| formula | symmetry | method | result |
|---|---|---|---|
| ScHf₄Al | C2/m | DFT-r2SCAN | density of states at the Fermi level with spin-orbit coupling 0.73 per eV per atom; cohesive energy including spin-orbit coupling 5.37 eV/atom |
| Zr₃TaS₈ | R-3m | r2SCAN+rVV10 | density of states at the Fermi level with spin-orbit coupling 0.33 per eV per atom; cohesive energy including spin-orbit coupling 5.77 eV/atom |
| Hf₄C₃P | R-3m | DFT-r2SCAN | density of states at the Fermi level with spin-orbit coupling 0.13 per eV per atom; cohesive energy including spin-orbit coupling 7.44 eV/atom |
| La₂Cu₃AuSn₄ | P-4m2 | DFT-r2SCAN | density of states at the Fermi level with spin-orbit coupling 0.37 per eV per atom |
| Ba6PtAg2 | P21/c | DFT-r2SCAN | density of states at the Fermi level with spin-orbit coupling 0.77 per eV per atom |
| Sr₃AgSn₃ | C2/m | DFT-r2SCAN | density of states at the Fermi level with spin-orbit coupling 0.26 per eV per atom |
| K2TlCeSe4 | P2/m | r2SCAN+rVV10 | density of states at the Fermi level with spin-orbit coupling 0.77 per eV per atom |
| La₄IrSn | C2/c | DFT-r2SCAN | density of states at the Fermi level with spin-orbit coupling 0.85 per eV per atom |
| Y3Au2In3 | P-62m | DFT-r2SCAN | density of states at the Fermi level with spin-orbit coupling 0.45 per eV per atom |
| Pd₂SnP | Pnma | DFT-r2SCAN | density of states at the Fermi level with spin-orbit coupling 0.27 per eV per atom |
| Ti₂CoPt | P2/m | DFT-r2SCAN | density of states at the Fermi level with spin-orbit coupling 0.60 per eV per atom; cohesive energy including spin-orbit coupling 5.40 eV/atom |
| La₅BiSe₄ | Immm | r2SCAN+rVV10 | density of states at the Fermi level with spin-orbit coupling 0.56 per eV per atom |